Simulation summary

compound; symmetry; case; theory; remark; result
nitrogen substituted for oxygen at the 180° domain wall on the (11-20) plane of LiNbO3 (space group R3c); -; Y-type wall, q = -1, defect at (0.625, 0.875, 0.25) in the rhombohedral cell of the paraelectric parent, 82 Å² of wall per defect; LDA on r²SCAN+rVV10 geometries; "not checked against measurements; uncorrected for its images' field, which can attract the wall"; "barrier for the wall to step through the defect (easier direction) 0.140 eV; barrier for the wall to step through the defect (harder direction) 0.216 eV; highest overall climb for the wall to pass the defect (easier direction) 0.195 eV; highest overall climb for the wall to pass the defect (harder direction) 0.224 eV"
isolated system of one neutral lithium atom and one neutral fluorine atom; -; lowest state identified, atoms colliding head-on, vs. initial relative kinetic energy; scalar-relativistic PBE0; not checked against measurements; "distance of closest approach (at 1000 eV) 0.1642 Å; distance of closest approach (at 3000 eV) 0.0810 Å"
amorphous oxide of In and Zn in the atomic ratio 1:5; -; "O atom (bonded to 3 Zn; to 4 Zn without the defect; 2.60 Å from the defect) at interstitial H (charge +1; as a hydroxyl; nearest metals Zn at 2.3 Å, Zn at 2.4 Å, Zn at 2.4 Å, Zn at 2.5 Å and Zn at 2.9 Å)"; HSE06 on r²SCAN geometries; "such values missed their lab check; a learned potential made the glass; includes a lasting rearrangement of the glass"; quadrupole coupling C_Q of ¹⁷O -2.53 MHz
P substituting for Ti at the (113) twin boundary in C54 TiSi2; -; one solute atom per 0.72 nm², with a the shortest axis and c the longest; RPBE; "not checked against measurements; the fracture surfaces are metastable"; Rice-Wang change in the work of separation per solute atom (negative if embrittling) (solute at its most stable site on either fracture surface) -2.03 eV
electron ionization of gaseous Co(PF3)2 with neutral loss of Co(PF3) to leave PF3⁺ and 2 free electrons; -; -; B2GP-PLYP-D3(BJ)//ωB97X-D3(BJ); "not checked against measurements; the double hybrid and the other functionals disagree; spin-contaminated; an electronic state is unsure"; thermochemical threshold energy at 0 K 11.34 eV
ZrO2; Pca21; Ir-for-Zr substitution (IrZr); DD-RSH-CAM; -; "distance from the Ir atom to its nearest neighbour, O (charge +3) 1.84 Å; displacement of the Ir atom from the lattice site (charge +3) 0.15 Å; distance from the Ir atom to its nearest neighbour, O (charge +2) 1.81 Å; displacement of the Ir atom from the lattice site (charge +2) 0.34 Å; distance from the Ir atom to its nearest neighbour, O (charge +1) 1.81 Å; displacement of the Ir atom from the lattice site (charge +1) 0.33 Å"
(2×1)-reconstructed Si(100) surface with each dimer atom capped by a single F; -; "etch step Cl2(g) → Cl (on a further Si) + Cl (on a further Si), with the surface's Si-Si parted (the first reaction of Cl2 near the Si-Si back bond of (*Si)SiF3; once the site has reacted with 2 F2), in-plane cell area of 1.18 nm²"; r²SCAN+rVV10; its k-points omit Γ, so the gap may be too wide; "highest occupied level of the slab (before the step, relative to vacuum) -6.89 eV; lowest unoccupied level of the slab (before the step, relative to vacuum) -5.26 eV"
interstitial hydrogen in amorphous indium gallium zinc oxide (In:Ga:Zn = 1:3:2); -; simulation cell of 168 atoms, sample ID 2, Fermi level at the conduction band bottom, energies vs. ½H2; HSE06; "a learned potential made the glass; not checked against measurements"; "formation energy at the most stable site (charge +1) -0.69 eV; formation energy at the most stable site (charge -1, counting only the hydride at -1) 0.57 eV"
lone cesium adatom on suspended monolayer graphene with a subnanometre one-ring pore (six C atoms removed) whose 6 edge atoms are each capped by one hydrogen atom; -; -; HSE06+rVV10 on r²SCAN+rVV10 geometries; not checked against measurements; barrier to pass through the sheet from where it lands 3.50 eV
Nb_W with an adjacent S vacancy in freestanding single-layer 2H-WS2; -; -; r²SCAN+rVV10; such values missed their lab check; "transition level above valence band (+1/0) -0.27 eV; transition level below conduction band (+1/0) 2.24 eV; transition level relative to the vacuum level (+1/0) -6.22 eV; transition level above valence band (0/-1) 0.56 eV; transition level below conduction band (0/-1) 1.41 eV; transition level relative to the vacuum level (0/-1) -5.39 eV"
product complex of the gas-phase ligand exchange InCp + Al(CH3)3 → In(CH3) + Al(CH3)2Cp; -; spin-zero state; PW6B95-D3(BJ)//ωB97X-D3(BJ); not checked against measurements; enthalpy at 298 K relative to the separated reactants 53.3 kJ/mol
single Zr atom on free-standing monolayer 1H-MoS2 with a V_MoS3 vacancy complex (one Mo and three neighbouring S, cut from the upper face); -; adatom arriving from the upper side, at its relaxed position, 77-atom periodic layer; HSE06+rVV10 on r²SCAN+rVV10 geometries; -; "highest filled level relative to the vacuum (on the atom's side) -6.17 eV; lowest empty level relative to the vacuum (on the atom's side) -5.55 eV"
IrAl; Pm-3m; free-standing 0.45 nm thick (100) film, 3-atomic-layer slab, Al termination on both surfaces, 300 K, current ∥ [010]; PBEsol on rescaled r²SCAN geometries; not checked against measurements; "ballistic conductance per width 6.06 G₀/nm; ballistic conductance per cross-sectional area 1.05 ×10¹⁵ S/m²; ratio to the bulk's ballistic conductance per area 3.05; ratio to the bulk's conductivity (at the same constant relaxation time) 1.96"
gas-phase reaction SiH3(NEt2) + NH3 → SiH3(NH2) + HNEt2; -; -; transition-state theory on r²SCAN-D4//PBE0-D3(BJ); "not checked against measurements; the barrier from the reactants' complex may be much higher"; "log10 of the rate per molecule in s⁻¹ under 100 Pa of the co-reactant (200 °C) -9.1; log10 of the rate per molecule in s⁻¹ under 100 Pa of the co-reactant (300 °C) -7.2; log10 of the rate per molecule in s⁻¹ under 100 Pa of the co-reactant (400 °C) -5.9"
pristine iridium (111) substrate; -; "C atom (bonded to 3 H and C; C-C 1.52 Å) of intact adsorbed Ru(EtCp)2, θ = 0.98 nm⁻²"; PBEsol ΔSCF on r²SCAN+rVV10 geometries; "not checked against measurements; partly dissociated, with a bond stretched by over 18%; at best metastable, as a reacted form is lower; the hole is probably overscreened in this small cell"; core-level C 1s binding-energy shift (relative to C bonded to 3 H and C in gaseous Ru(EtCp)2, after adding the adsorbate-free surface's work function) -0.08 eV
CsCl-type YRh; -; structure optimized with r2SCAN; LAK; -; mean Fermi velocity 6.86 ×10⁵ m/s